DFT-PBE predicts that the Cs-Pt-In compound Cs3Pt3In (#12) has a magnetic moment per atom of 0.00 μB per atom. DFT-r2SCAN predicts that Ga2GeSe (#122) has a calculated density of 5.09 g/cm³, an E_hull (compound itself excluded from the hull) of -6 meV per atom and an energy of cohesion of 3.37 eV/atom. DFT-HSE06 predicts that the lithium beryllium phosphide LiBeP (#129) has a calculated VBM–CBM gap of 1.77 eV. DFT-r2SCAN predicts that the manganese indium aluminum telluride MnInAlTe4 (#82) has a magnetic moment per atom of 0.00 μB per atom. DFT-r2SCAN predicts that the uranium iron boride UFeB4 (#55) (remark: the magnetic order is undecided) has a magnetic moment per atom of 0.47 μB per atom. DFT (LDA) gives the Th-Co compound Th7Co3 (#186) an E_form of -0.26 eV/atom. DFT-r2SCAN gives the tantalum tungsten boride TaWB8 (#187) a magnetic moment per atom of 0.00 μB per atom. DFT-r2SCAN predicts that the magnesium beryllium germanide MgBeGe (#129) has a calculated density of 3.80 g/cm³, an energy of cohesion of 3.19 eV/atom and a total DOS at the Fermi energy of 0.161 per eV per atom.